{"compound": "SrAuP", "space_group": "P6_3/mmc", "method": "vdW-DF3-opt2", "shear modulus (Hill average) [GPa]": 41.09, "Young's modulus (Hill average) [GPa]": 102.9, "elastic constant C11 [GPa]": 158.7, "elastic constant C12 [GPa]": 61.29, "elastic constant C13 [GPa]": 32.00, "elastic constant C33 [GPa]": 90.71}
{"compound": "V2PdAg", "space_group": "P4/mmm", "method": "MS1", "energy of formation [eV per atom]": 0.03}
{"compound": "NiPtTe10", "space_group": "C2/m", "system": "+2% biaxial strain in the (001) plane", "method": "r2SCAN meta-GGA", "density of states within about 0.4 eV of the Fermi level [states/eV per atom]": 0.402, "energy relative to the unstrained cell [meV/atom]": 6.234, "mean in-plane stress, positive in tension [GPa]": 1.604}
{"compound": "NiAg", "space_group": "Pmma", "method": "EAM (force field)", "lowest optical phonon at the zone centre (negative if imaginary) [cm⁻¹]": 75.43}
{"compound": "ScBiO3", "space_group": "Cc", "system": "+1.5% uniaxial deformation along [001]", "method": "HSE06+BSE", "refractive index at 589 nm with excitons": 2.548}
{"compound": "ScNiNSe", "space_group": "P4/mmm", "method": "r²SCAN-L", "remark": "doubtful: it includes the strain energy of another functional's geometry", "energy of formation [eV per atom]": -0.71}
{"compound": "CsICl6", "space_group": "R-3", "method": "TASK", "remark": "doubtful", "mean electron mass [electron masses]": 1.89}
{"compound": "NbVB2", "space_group": "P21/m", "system": "P21/m order with 60% unlike pairs", "method": "PET-OMat-S (machine-learned potential)", "volume [Å³ per atom]": 10.5}
{"compound": "Rh7Sn3", "space_group": "C2/m", "system": "P = 6 GPa", "method": "PET-MAD-S 1.6 (machine-learned potential)", "volume [Å³ per atom]": 15.0}
{"compound": "AuIn5", "space_group": "Cmmm", "method": "DFT (PBEsol)", "density of states within about 0.2 eV of the Fermi level [states/eV per atom]": 0.455}
{"compound": "LuS2", "space_group": "C2/m", "method": "MACE-MPA-0 (machine-learned potential)", "volume [Å³ per atom]": 21.9}
{"compound": "Ir2NiSi2", "space_group": "P3m1", "method": "r2SCAN meta-GGA", "density of states within about 0.2 eV of the Fermi level [states/eV per atom]": 0.671}